- Ti2Zn2In (Cmmm): DFT (r2SCAN) (remark: the magnetic order is undecided) net moment 0.00 μB/atom